Simulation summary

ordered Na0.25Li0.75Br (Pm-3m, no. 221)
functional: SCAN
remark: doubtful: it includes the strain energy of another functional's geometry
enthalpy of mixing ΔH_mix from the Fm-3m end members NaBr and LiBr: 19.02 meV/atom